DFT results

* KNa2Nb3O9 [P3m1]: GGA-PBE density 4.342 g/cm³, mean distance to the nearest neighbour 2.041 Å, lattice constant a 5.664 Å, lattice constant c 6.990 Å, mean distance from K to its 12 nearest neighbours 2.849 Å, mean distance from Na to its 12 nearest neighbours 2.848 Å
* WGeSi [I4mm, No. 107], (100) surface, 8.1 Å film: optB88-vdW density of states within about 0.2 eV of the Fermi level 0.543 states/eV per atom